First-principles data

Within Boltzmann equation in PET-MAD, on a structure that the potential relaxed and DFT didn't, trigonal F6Mg2Zn in P321 (temperature: 300) is found to have a directionally averaged lattice contribution to the thermal conductivity at 300 K (MLFF + BTE) of 5.68 W/(m K), a largest principal value of the lattice thermal conductivity tensor at 300 K (machine learning interatomic potential, phonon BTE) of 5.89 W/(m K), a κ_L along the lowest-κ direction at 300 K (MLIP, BTE) of 5.27 W/(m K), a ratio of maximum to minimum directional lattice thermal conductivity at 300 K from the Boltzmann transport equation with a machine learning interatomic potential of 1.12, a MLIP-BTE average κ_lat at 300 K with no isotope scattering of 5.75 W/(m K) and a relative weight of the four-phonon channel in the scattering of phonons that carry heat, from MLIP-based Boltzmann transport at 300 K of 5 %. orthorhombic AgK2LiTe2 in Cmce (temperature: 300) was studied in Boltzmann equation in PET-MAD, on a structure that the potential relaxed and DFT didn't, where its directionally averaged lattice contribution to the thermal conductivity at 300 K (MLFF + BTE) equals 0.74 W/(m K), its largest principal value of the lattice thermal conductivity tensor at 300 K (machine learning interatomic potential, phonon BTE) equals 0.80 W/(m K), its κ_L along the lowest-κ direction at 300 K (MLIP, BTE) equals 0.64 W/(m K), its ratio of maximum to minimum directional lattice thermal conductivity at 300 K from the Boltzmann transport equation with a machine learning interatomic potential equals 1.25, its MLIP-BTE average κ_lat at 300 K with no isotope scattering equals 0.75 W/(m K) and its MLIP-predicted mean relative line width of the phonon modes at 300 K from the Peierls-Boltzmann equation equals 3.7 %. cubic AlBa2O6Ta in Fm-3m (temperature: 300, grain: 20) was studied in Boltzmann equation in PET-MAD, on a structure that the potential relaxed and DFT didn't, where its directionally averaged lattice contribution to the thermal conductivity at 300 K (MLFF + BTE) equals 9.38 W/(m K), its largest principal value of the lattice thermal conductivity tensor at 300 K (machine learning interatomic potential, phonon BTE) equals 9.38 W/(m K), its κ_L along the lowest-κ direction at 300 K (MLIP, BTE) equals 9.38 W/(m K), its ratio of maximum to minimum directional lattice thermal conductivity at 300 K from the Boltzmann transport equation with a machine learning interatomic potential equals 1.00, its MLIP-BTE average κ_lat at 300 K with no isotope scattering equals 9.43 W/(m K) and its MLIP-predicted mean relative line width of the phonon modes at 300 K from the Peierls-Boltzmann equation equals 1.7 %. Within Boltzmann equation in PET-MAD, on a structure that the potential relaxed and DFT didn't, Ba2HfTiO6 in Fm-3m (temperature: 300) is found to have a directionally averaged lattice contribution to the thermal conductivity at 300 K (MLFF + BTE) of 7.02 W/(m K), a largest principal value of the lattice thermal conductivity tensor at 300 K (machine learning interatomic potential, phonon BTE) of 7.02 W/(m K), a κ_L along the lowest-κ direction at 300 K (MLIP, BTE) of 7.02 W/(m K), a ratio of maximum to minimum directional lattice thermal conductivity at 300 K from the Boltzmann transport equation with a machine learning interatomic potential of 1.00, a MLIP-BTE average κ_lat at 300 K with no isotope scattering of 7.04 W/(m K) and a MLIP-predicted mean relative line width of the phonon modes at 300 K from the Peierls-Boltzmann equation of 2.7 %. rhombohedral CdF6Ni in R-3 (temperature: 300) was studied in Boltzmann equation in PET-OMat (on a structure that the potential relaxed and DFT didn't), where its directionally averaged lattice contribution to the thermal conductivity at 300 K (MLFF + BTE) equals 2.80 W/(m K), its largest principal value of the lattice thermal conductivity tensor at 300 K (machine learning interatomic potential, phonon BTE) equals 3.60 W/(m K), its κ_L along the lowest-κ direction at 300 K (MLIP, BTE) equals 2.50 W/(m K), its ratio of maximum to minimum directional lattice thermal conductivity at 300 K from the Boltzmann transport equation with a machine learning interatomic potential equals 1.44, its MLIP-BTE average κ_lat at 300 K with no isotope scattering equals 2.90 W/(m K) and its MLIP-predicted mean relative line width of the phonon modes at 300 K from the Peierls-Boltzmann equation equals 4.3 %. rhombohedral Cu3NbSTe3 in R3m (temperature: 300) was studied in Boltzmann equation in PET-OMAD (on a structure that the potential relaxed and DFT didn't), where its directionally averaged lattice contribution to the thermal conductivity at 300 K (MLFF + BTE) equals 4.57 W/(m K). tetragonal AsO4Y in I4_1/a (temperature: 300, grain: 20) was studied in Boltzmann equation in PET-MAD, on a structure that the potential relaxed and DFT didn't, where its directionally averaged lattice contribution to the thermal conductivity at 300 K (MLFF + BTE) equals 11.60 W/(m K), its largest principal value of the lattice thermal conductivity tensor at 300 K (machine learning interatomic potential, phonon BTE) equals 13.42 W/(m K), its κ_L along the lowest-κ direction at 300 K (MLIP, BTE) equals 7.97 W/(m K), its ratio of maximum to minimum directional lattice thermal conductivity at 300 K from the Boltzmann transport equation with a machine learning interatomic potential equals 1.68, its MLIP-BTE average κ_lat at 300 K with no isotope scattering equals 11.61 W/(m K) and its MLIP-predicted mean relative line width of the phonon modes at 300 K from the Peierls-Boltzmann equation equals 1.1 %. Within Boltzmann equation in PET-OMAD (on a structure that the potential relaxed and DFT didn't), monoclinic O4PbZr in P2/c (temperature: 300) is found to have a directionally averaged lattice contribution to the thermal conductivity at 300 K (MLFF + BTE) of 6.70 W/(m K), a largest principal value of the lattice thermal conductivity tensor at 300 K (machine learning interatomic potential, phonon BTE) of 7.90 W/(m K), a κ_L along the lowest-κ direction at 300 K (MLIP, BTE) of 5.10 W/(m K), a ratio of maximum to minimum directional lattice thermal conductivity at 300 K from the Boltzmann transport equation with a machine learning interatomic potential of 1.54, a MLIP-BTE average κ_lat at 300 K with no isotope scattering of 6.70 W/(m K) and a MLIP-predicted mean relative line width of the phonon modes at 300 K from the Peierls-Boltzmann equation of 2.1 %. Within Boltzmann equation in PET-MAD, on a structure that the potential relaxed and DFT didn't, tetragonal BeF4Sr in I4_1/a (temperature: 300) is found to have a directionally averaged lattice contribution to the thermal conductivity at 300 K (MLFF + BTE) of 2.72 W/(m K), a largest principal value of the lattice thermal conductivity tensor at 300 K (machine learning interatomic potential, phonon BTE) of 3.04 W/(m K), a κ_L along the lowest-κ direction at 300 K (MLIP, BTE) of 2.07 W/(m K), a ratio of maximum to minimum directional lattice thermal conductivity at 300 K from the Boltzmann transport equation with a machine learning interatomic potential of 1.47, a MLIP-BTE average κ_lat at 300 K with no isotope scattering of 2.72 W/(m K) and a MLIP-predicted mean relative line width of the phonon modes at 300 K from the Peierls-Boltzmann equation of 3.6 %. Within Boltzmann equation in PET-MAD, on a structure that the potential relaxed and DFT didn't, orthorhombic I2Sr in Pnnm (temperature: 300) is found to have a directionally averaged lattice contribution to the thermal conductivity at 300 K (MLFF + BTE) of 0.55 W/(m K), a largest principal value of the lattice thermal conductivity tensor at 300 K (machine learning interatomic potential, phonon BTE) of 0.59 W/(m K), a κ_L along the lowest-κ direction at 300 K (MLIP, BTE) of 0.51 W/(m K), a ratio of maximum to minimum directional lattice thermal conductivity at 300 K from the Boltzmann transport equation with a machine learning interatomic potential of 1.16, a MLIP-BTE average κ_lat at 300 K with no isotope scattering of 0.55 W/(m K) and a MLIP-predicted mean relative line width of the phonon modes at 300 K from the Peierls-Boltzmann equation of 5.7 %. hexagonal GaInO3 in P6_3/mmc (temperature: 300) was studied in Boltzmann equation in PET-MAD, on a structure that the potential relaxed and DFT didn't, where its directionally averaged lattice contribution to the thermal conductivity at 300 K (MLFF + BTE) equals 22.39 W/(m K), its largest principal value of the lattice thermal conductivity tensor at 300 K (machine learning interatomic potential, phonon BTE) equals 24.41 W/(m K), its κ_L along the lowest-κ direction at 300 K (MLIP, BTE) equals 18.34 W/(m K), its ratio of maximum to minimum directional lattice thermal conductivity at 300 K from the Boltzmann transport equation with a machine learning interatomic potential equals 1.33, its MLIP-BTE average κ_lat at 300 K with no isotope scattering equals 22.52 W/(m K) and its MLIP-predicted mean relative line width of the phonon modes at 300 K from the Peierls-Boltzmann equation equals 1.5 %. Within Boltzmann equation in PET-MAD, on a structure that the potential relaxed and DFT didn't, KSrBiO3 in P-3 (temperature: 300) is found to have a directionally averaged lattice contribution to the thermal conductivity at 300 K (MLFF + BTE) of 1.18 W/(m K), a largest principal value of the lattice thermal conductivity tensor at 300 K (machine learning interatomic potential, phonon BTE) of 1.30 W/(m K), a κ_L along the lowest-κ direction at 300 K (MLIP, BTE) of 1.12 W/(m K), a ratio of maximum to minimum directional lattice thermal conductivity at 300 K from the Boltzmann transport equation with a machine learning interatomic potential of 1.16, a MLIP-BTE average κ_lat at 300 K with no isotope scattering of 1.18 W/(m K) and a MLIP-predicted mean relative line width of the phonon modes at 300 K from the Peierls-Boltzmann equation of 7.2 %. Within Boltzmann equation in PET-MAD, on a structure that the potential relaxed and DFT didn't, YInTe3 in R3m (temperature: 300) is found to have a directionally averaged lattice contribution to the thermal conductivity at 300 K (MLFF + BTE) of 4.09 W/(m K), a largest principal value of the lattice thermal conductivity tensor at 300 K (machine learning interatomic potential, phonon BTE) of 5.65 W/(m K), a κ_L along the lowest-κ direction at 300 K (MLIP, BTE) of 0.97 W/(m K), a ratio of maximum to minimum directional lattice thermal conductivity at 300 K from the Boltzmann transport equation with a machine learning interatomic potential of 5.82, a MLIP-BTE average κ_lat at 300 K with no isotope scattering of 4.14 W/(m K) and a MLIP-predicted mean relative line width of the phonon modes at 300 K from the Peierls-Boltzmann equation of 1.2 %. PaNiIn in F-43m (temperature: 300) was studied in Boltzmann equation in PET-OMat (on a structure that the potential relaxed and DFT didn't), where its directionally averaged lattice contribution to the thermal conductivity at 300 K (MLFF + BTE) equals 6.60 W/(m K), its largest principal value of the lattice thermal conductivity tensor at 300 K (machine learning interatomic potential, phonon BTE) equals 6.60 W/(m K), its κ_L along the lowest-κ direction at 300 K (MLIP, BTE) equals 6.60 W/(m K), its ratio of maximum to minimum directional lattice thermal conductivity at 300 K from the Boltzmann transport equation with a machine learning interatomic potential equals 1.00, its MLIP-BTE average κ_lat at 300 K with no isotope scattering equals 6.70 W/(m K) and its MLIP-predicted mean relative line width of the phonon modes at 300 K from the Peierls-Boltzmann equation equals 1.2 %. La2GeI2 in P-3m1 (temperature: 300) was studied in Boltzmann equation in PET-MAD, on a structure that the potential relaxed and DFT didn't, where its directionally averaged lattice contribution to the thermal conductivity at 300 K (MLFF + BTE) equals 3.04 W/(m K), its largest principal value of the lattice thermal conductivity tensor at 300 K (machine learning interatomic potential, phonon BTE) equals 4.45 W/(m K), its κ_L along the lowest-κ direction at 300 K (MLIP, BTE) equals 0.22 W/(m K), its ratio of maximum to minimum directional lattice thermal conductivity at 300 K from the Boltzmann transport equation with a machine learning interatomic potential equals 19.90, its MLIP-BTE average κ_lat at 300 K with no isotope scattering equals 3.05 W/(m K) and its MLIP-predicted mean relative line width of the phonon modes at 300 K from the Peierls-Boltzmann equation equals 1.3 %. Within Boltzmann equation in PET-OMat, on a structure that the potential relaxed and DFT didn't, Al2CrO6 in R3m (temperature: 300) is found to have a directionally averaged lattice contribution to the thermal conductivity at 300 K (MLFF + BTE) of 8.06 W/(m K), a largest principal value of the lattice thermal conductivity tensor at 300 K (machine learning interatomic potential, phonon BTE) of 8.06 W/(m K), a κ_L along the lowest-κ direction at 300 K (MLIP, BTE) of 8.05 W/(m K), a ratio of maximum to minimum directional lattice thermal conductivity at 300 K from the Boltzmann transport equation with a machine learning interatomic potential of 1.00, a MLIP-BTE average κ_lat at 300 K with no isotope scattering of 8.08 W/(m K) and a MLIP-predicted mean relative line width of the phonon modes at 300 K from the Peierls-Boltzmann equation of 1.3 %.